Q: What does harmonic transition-state theory on r2SCAN+rVV10//rev-vdW-DF2 give for MoCl$_{4}$* + Zn* → MoCl$_{3}$* + ZnCl* over Mo(110) at an Zn precoverage of 14.3 per nm² (supercell area of 1.12 nm²) (remark: the same calculation in rev-vdW-DF2 missed its lab check on clean surfaces' barriers; may be too fast, as any rise to the separated fragments isn't counted)?
A: The lg(k$_{f}$/s⁻¹) at 200 °C, site-normalised, unit coverages is 4.9, the lg(k$_{f}$/s⁻¹) at 300 °C, site-normalised, unit coverages is 6.3 and the lg(k$_{f}$/s⁻¹) at 400 °C, site-normalised, unit coverages is 7.4.

Task: estimate the harmonic transition-state theory on rev-vdW-DF2 result for the dissociation of adsorbed RuF₃ into adsorbed RuF₂ and F on Ru(0001) (remark: this method missed its lab check on barriers).
Answer: log10 k$_{fwd}$ (s⁻¹) at 200 °C 8.9, log10 k$_{fwd}$ (s⁻¹) at 300 °C 9.7, log10 k$_{fwd}$ (s⁻¹) at 400 °C 10.3 and log10 of the reverse rate constant in s⁻¹ at 300 °C, per site at unit coverages 8.8

Task: estimate the harmonic transition-state theory on r2SCAN+rVV10//rev-vdW-DF2 result for the cyclo[CH(SiH$_{2}$)CHCHCHCH](a) → cyclo[CH(SiH)CHCHCHCH](a) + H(a) step on a CoSi$_{2}$(111) slab with Si termination (remark: the same calculation in rev-vdW-DF2 missed its lab check on barriers).
Answer: log10 k$_{fwd}$ (s⁻¹) at 200 °C 10.5, log10 k$_{fwd}$ (s⁻¹) at 300 °C 11.1, log10 k$_{fwd}$ (s⁻¹) at 400 °C 11.5 and log10 of the reverse rate constant in s⁻¹ at 300 °C, per site at unit coverages 6.7

Q: What does harmonic transition-state theory on rev-vdW-DF2 give for Si$_{2}$H$_{6}$* → SiH$_{3}$SiH$_{2}$* + H* on acac-precovered Ir(111) (3.1 acac/nm²) (1.61 nm² cell, acac: acetylacetonate) (remark: this method missed its lab check on clean surfaces' barriers; it may split as it lands; the layer has a lower arrangement that the search missed; the barrier may be too high, as the path starts above the reactants' lowest state; the layer rearranges into a higher form than its reference, and a lower one may exist; the search may have missed a lower arrangement of the layer; the saddle is mainly another motion than the bond's breaking)?
A: The log10 k$_{fwd}$ (s⁻¹) at 200 °C is 5.3, the log10 k$_{fwd}$ (s⁻¹) at 300 °C is 6.3 and the log10 k$_{fwd}$ (s⁻¹) at 400 °C is 7.0.

Task: estimate the harmonic transition-state theory on rev-vdW-DF2 result for SiCl$_{3}$F* → SiCl$_{2}$F* + Cl* on the Si-terminated C54-TiSi$_{2}$(111) surface (remark: this method missed its lab check on barriers).
Answer: log10 k$_{fwd}$ (s⁻¹) at 200 °C 5.0, log10 k$_{fwd}$ (s⁻¹) at 300 °C 6.3, log10 k$_{fwd}$ (s⁻¹) at 400 °C 7.2, log10 of the reverse rate constant in s⁻¹ at 300 °C, per site at unit coverages 0.7 and log10 of the reactive sticking coefficient at 300 °C -7.0

Task: estimate the harmonic transition-state theory on RPBE//rev-vdW-DF2 result for the reaction RhCp(CO)2* + H* → Rh(CO)2* + CpH* on Rh(111) (remark: the path may rise further; only an estimate, as no saddle converged).
Answer: lg(k$_{f}$/s⁻¹) at 200 °C, site-normalised, unit coverages 5.4, lg(k$_{f}$/s⁻¹) at 300 °C, site-normalised, unit coverages 6.5, lg(k$_{f}$/s⁻¹) at 400 °C, site-normalised, unit coverages 7.4 and log10 of the reverse rate constant in s⁻¹ at 300 °C, per site at unit coverages 10.8

Q: What does harmonic transition-state theory on rev-vdW-DF2 give for the reaction Ta((CH3)3CN)(NH)* → Ta((CH3)3CN)N* + H* on N-terminated ε-TaN(10-11) (remark: this method missed its lab check on barriers)?
A: The log10 k$_{fwd}$ (s⁻¹) at 200 °C is 5.5, the log10 k$_{fwd}$ (s⁻¹) at 300 °C is 6.7, the log10 k$_{fwd}$ (s⁻¹) at 400 °C is 7.6 and the log10 of the reverse rate constant in s⁻¹ at 300 °C, per site at unit coverages is -0.4.

Task: estimate the harmonic transition-state theory on optB88-vdW//rev-vdW-DF2 result for the elementary step Ru(PF$_{3}$)$_{4}$* → Ru(PF$_{3}$)$_{3}$* + PF$_{3}$* on the Ru/Si-terminated (110) surface of RuSi in the CsCl structure type (remark: the same calculation in rev-vdW-DF2 missed its lab check on barriers; the saddle has no imaginary mode on a rigid slab).
Answer: log10 k$_{fwd}$ (s⁻¹) at 200 °C 12.3, log10 k$_{fwd}$ (s⁻¹) at 300 °C 12.3, log10 k$_{fwd}$ (s⁻¹) at 400 °C 12.3 and log10 of the reverse rate constant in s⁻¹ at 300 °C, per site at unit coverages -2.3